Simulation summary

Compound, Case, Functional, Ir–Sb nearest-neighbour bond length for charge 0 [Å], "Ir displacement from the ideal lattice site, charge state 0 [Å]"
indium antimonide, Ir at the In position, DD-RSH-CAM, 2.54, 0.19